{"formula": "Pca2_1 Hf0.5Zr0.5O2 (001) slab in vacuum (2 cation layers)", "case": "polar axis c, Hf and Zr in alternate planes, 1×2 cell, with 1 × (O²⁻ added on the positive face and O²⁻ taken off on the negative face) per 53 Å² cell, faces named by its polarization as cut", "xc": "LDA on r2SCAN+rVV10 geometries", "remark": "not checked against measurements; the film left that phase as it relaxed, and what it became depends on the search", "surface excess energy per unit area relative to the parent crystal, averaged over both sides [J/m^2]": 1.377, "E_rel (reference: bulk monoclinic P21/c) [meV per cation]": 1180.0, "electron potential energy in vacuum outside the positive polar surface minus that outside the negative one [eV]": 0.00}
{"formula": "adsorbed C2H2 on the clean (001) surface of C54-TiSi2", "case": "0.64 intact molecules per nm²", "xc": "r2SCAN+rVV10", "remark": "the thin slab distorts; the surface is metastable, as it has a lower form", "length of the shortest adsorbate-to-surface C-Ti bond [Å]": 2.35, "length of the shortest adsorbate-to-surface C-Si bond [Å]": 1.86, "largest change in carbon-carbon bond length on adsorption [Å]": 0.195, "largest Δr(C–H) upon adsorption [Å]": 0.029}
{"formula": "rupture of the Zr–N bond of Zr(OH)3-NH2 (a molecular model of the oxidised surface of zirconium nitride) by the OH⁻ anion in water", "case": "hydrolysis in 1 M etchant with 3 extra explicit solvent waters", "xc": "ωB97M-V/C-PCM//B3LYP-D4", "remark": "this method missed its lab check; the change with temperature is unreliable; the metal has fewer neighbors than in many solids, so may react far more easily than its film; the metal may hold too few waters; ωB97M-V's barriers on metals are below measured ones", "decadic logarithm of the Eyring–Polanyi rate per bond in s⁻¹ at 80 °C with etchant at 1 mol dm⁻³": 6.3}
{"formula": "Zn-Si co-doped h-BN-like AlN (25% Zn, 25% Si of cation sites), constrained to be planar", "case": "stress-free, Al24Zn12Si12N48 SQS supercell, one configuration", "xc": "r²SCAN", "remark": "not checked against measurements", "a-axis lattice parameter [Å]": 3.271, "c [Å]": 4.278}
{"formula": "pristine TiN(100)", "case": "reaction [C6H6N]* + Ru(dmbd)(CO)3 → [C6H6N]Ru(dmbd)(CO)2* + CO (Ru(dmbd)(CO)3 = tricarbonyl(2,3-dimethylbutadiene)ruthenium) at a full inhibitor layer of aniline (bound by aniline → C6H6N* + ½ H2; 4.5 per nm²), lateral cell area: 1.78 nm²", "xc": "rev-vdW-DF2//r2SCAN+rVV10", "remark": "not checked against measurements; from a constrained structure, not a true saddle; its electronic state is in doubt", "activation energy E_a referenced to the adsorbed state [eV]": 5.09}
{"formula": "NiSi", "sg": "#62", "case": "structure type MnP, lattice parameters b < a < c, [001] tensile test under uniaxial stress conditions", "xc": "r²SCAN", "lateral strain ε_lat parallel to [100] at 1% axial extension [%]": 0.2, "lateral strain ε_lat parallel to [100] at 2.5% axial extension [%]": 0.5, "lateral strain ε_lat parallel to [100] at 5% axial extension [%]": 0.8, "lateral strain ε_lat parallel to [100] at 7.5% axial extension [%]": 2.1, "lateral strain ε_lat parallel to [100] at 10% axial extension [%]": 2.3, "lateral strain ε_lat parallel to [100] at 12.5% axial extension [%]": 1.7}
{"formula": "the gas-phase dissociative electron attachment e⁻ + AlH2(NMe3) → AlH(NMe3) + H⁻", "xc": "r2SCAN-D4//ωB97X-D3(BJ)", "remark": "not checked against measurements", "thermodynamic energy threshold E_thr at 0 K [eV]": 2.08}
{"formula": "F-terminated α-cristobalite SiO2(101) (4.9 F nm⁻²)", "case": "etch step (*O)2SiF2 + ClF3(g) → (*O)SiF3 + *OClF2 (ClF3 breaking the Si-O back bond; once the site has reacted with 1 HF), periodic slab with a lateral area of 1.63 nm²", "xc": "transition-state theory on RPBE//r2SCAN+rVV10", "remark": "r2SCAN+rVV10 missed its lab check on barriers; a lower path may exist", "common logarithm of the rate in s⁻¹ per empty site for crossing the barrier from the gas at 1 Torr and 25 °C": -24.4, "common logarithm of the rate in s⁻¹ per empty site for crossing the barrier from the gas at 1 Torr and 250 °C": -13.8, "common logarithm of the rate in s⁻¹ per empty site for crossing the barrier from the gas at 1 Torr and 600 °C": -8.0}
{"formula": "the gas-phase insertion SiH(CH3)3 + SiH2 → CH3Si(CH3)2SiH3", "xc": "ωB97X-D3(BJ)", "Hirshfeld charge on the less positive Si at the reaction site in the product [e]": 0.17, "Hirshfeld charge on the more positive Si at the reaction site in the product [e]": 0.29}
{"formula": "rhombohedral LaAlO3", "sg": "#167", "case": "copper hopping between interstitial positions, path: the lowest for long-range travel, charge +2", "xc": "HSE", "remark": "not checked against measurements", "migration barrier [eV]": 2.11}
{"formula": "bare (110) face of tungsten", "case": "inhibitor layer of (dimethylamino)trimethylsilane (bound by SiMe3(NMe2) → SiC5H14N* + ½ H2), lateral cell area: 1.48 nm²", "xc": "optB88-vdW//r2SCAN+rVV10", "remark": "r2SCAN+rVV10 missed its lab check on layers' densities and losses", "ΔE per molecule added, θ = 0 → 0.7 nm⁻² [eV]": -1.34, "ΔE per molecule added, θ = 0.7 → 1.3 nm⁻² [eV]": -1.13, "ΔE per molecule added, θ = 1.3 → 2 nm⁻² [eV]": -1.19}
{"formula": "reaction Ta(OH)4(g) → Ta(OH)3(g) + OH(g)", "xc": "CCSD(T)//ωB97X-D3(BJ)", "remark": "not checked against measurements", "bond dissociation energy (BDE) at 0 K [eV]": 4.32}
{"formula": "Si-O bond-breaking step in wet etching of low-k OSG (modeled by the Si(OSiH3)2(CH3)-OSiH3 cluster) by HF plus H3O⁺ in water", "case": "explicit solvation by 3 extra waters, 1 molar etchant in preassociated form, direct channel, not via an adduct", "xc": "ωB97M-V/C-PCM//B3LYP-D4", "remark": "this method missed its lab check", "ΔG of the reactant complex vs. separated reactants (25 °C) [kJ mol⁻¹]": 34.1, "relative Gibbs energy of the TS at 25 °C (Si-F formation, Si-O cleavage and 3 H transfers, separated reactants = 0) [kJ mol⁻¹]": 94.8, "Gibbs free energy change from the separated reactants to the product complex at 25 °C [kJ mol⁻¹]": 25.6}
{"formula": "the gas-phase dissociative electron attachment e⁻ + 2-C4F8 → CF3CFCF⁻ + CF3", "case": "parent molecule: (E)-octafluoro-2-butene", "xc": "PBE0-D3(BJ)//ωB97X-D3(BJ)", "remark": "not checked against measurements", "thermodynamic energy threshold E_thr at 0 K [eV]": 1.67}
{"formula": "polar orthorhombic (Pca21) Hf0.5Zr0.5O2 with Dy on 18.8% of the cation sites and compensating vacancies on 4.69% of the O sites", "case": "stress-free, one quasi-random Hf13Zr13Dy6O61 cell, single domain, axis 1 the long one and 3 along the polarization as counted from fluorite", "xc": "GGA-PBEsol", "remark": "not checked against measurements; the polar phase is strongly distorted; a more distorted form of the stress-free polar phase is lower", "elastic stiffness constant C11 [GPa]": 298, "elastic stiffness constant C22 [GPa]": 368, "elastic stiffness constant C33 [GPa]": 351, "elastic stiffness constant C23 [GPa]": 129, "elastic stiffness constant C13 [GPa]": 96, "elastic stiffness constant C12 [GPa]": 130}
{"formula": "Ta substituting for Rh at the Σ3 (112)[1-10] symmetric tilt grain boundary in RhAl with the CsCl structure", "case": "replacing the most tightly squeezed rhodium atom, one solute atom for every 0.87 nm²", "xc": "r²SCAN", "remark": "not checked against measurements", "E_seg vs. substitutional solute in bulk RhAl (E_seg < 0: segregation favored) [eV]": -0.09}
{"formula": "the aqueous cleavage of the Si-Cl bond of Si(OSiH3)2(OH)-Cl (a cluster model of SiO2 with leftover Cl) by OH⁻", "case": "3 further explicit waters, etchant at 1 mol/L, direct path with no adduct", "xc": "ωB97M-V/SMD//B3LYP-D4", "remark": "this method missed its lab check", "ΔG‡ at 25 °C (maximum rise in G from the reactants or any prior minimum) [kJ mol⁻¹]": 46.0, "decadic logarithm of the Eyring–Polanyi rate per bond in s⁻¹ at 25 °C with etchant at 1 mol dm⁻³": 4.7}
{"formula": "Ga-Zn-O in the amorphous phase (Ga:Zn at. ratio 5:1)", "case": "Ga atom (neighbours O at 1.79, 1.79 and 1.83 Å; nearest metal Ga at 2.73 Å; 1.98 Å from the defect) at an O vacancy holding one H (charge 0; as H on metal; the missing O was bonded to 2 Ga and 1 Zn; nearest metals Ga at 1.8 Å, Ga at 2.0 Å, Zn at 2.4 Å, Ga at 3.1 Å and Ga at 3.1 Å)", "xc": "LAK on r2SCAN geometries", "remark": "a learned potential made the glass; this form is never the stable one in HSE06", "s-like net spin within the atom's PAW radius [electrons]": 0.028, "p-projected spin density integrated over the atomic PAW sphere [electrons]": 0.076, "atomic d spin population ρ_d within the PAW radius [electrons]": 0.020}
{"formula": "monoclinic HfO2", "case": "oxygen–hafnium divacancy, charge -3, spin 1/2, on the O site with 3 Hf at a mean 2.08 Å, about C1 symmetry, nucleus: O with 4 Hf at 2.10 to 2.27 Å, 2.1 Å from the atom with the most spin", "xc": "PBEsol on HSE06 geometries", "¹⁷O A_iso [MHz]": -6.56, "anisotropic ¹⁷O hyperfine coupling constant b (A∥ = a + 2b) [MHz]": -1.76, "net unpaired spin inside the atomic Voronoi polyhedron [electrons]": 0.014}
{"formula": "Ga", "sg": "#63", "case": "relaxed using the r2SCAN functional, a the shortest axis and b the longest", "xc": "GGA-PBEsol", "remark": "the lattice has imaginary phonons at 295 K in one or more functionals", "⟨v_F⟩ [×10⁵ m/s]": 15.9}
{"formula": "gas-phase dissociative ionization e⁻ + PtMe → Pt⁺ + CH3 + 2 e⁻", "xc": "CCSD(T)//ωB97X-D3(BJ)", "remark": "not checked against measurements", "thermodynamic energy threshold E_thr at 0 K [eV]": 11.83}
{"formula": "polar orthorhombic Hf0.5Zr0.5O2(111) thin film (space group Pca2_1) with nickel (111) top and bottom electrodes shorted together", "case": "single-domain ordered-alloy film of 6 cation layers, abrupt interfaces, fcc-Ni coherently strained to the film, cubic fluorite as the polarization reference", "xc": "LDA on r2SCAN+rVV10 geometries", "remark": "the same calculation in r2SCAN+rVV10 missed its lab check; includes any change in the interface's bonding", "electron barrier with polarization pointing away from the electrode minus that with it pointing toward the electrode [eV]": -0.03}
{"formula": "bare Mo(110)", "case": "Mo(CO)6 adsorbed on a full inhibitor layer of 1,3-dimethylimidazol-2-ylidene (bound by IMe → C5H7N2* + ½ H2; 2.6 per nm²), less one molecule per cell,, 1.54 nm² cell, gas at 10 Pa", "xc": "transition-state theory on r2SCAN+rVV10", "remark": "not checked against measurements; with estimated vibrations", "log10 θ_mol,eq (fractional, non-reactive) at 250 °C": -9.4}
{"formula": "single Co atom on Se-deficient freestanding monolayer InSe, one Se atom removed from the top surface", "case": "transition-state structure for through-plane migration across the sheet", "xc": "r2SCAN+rVV10", "energy required to deform the sheet [eV]": 0.76}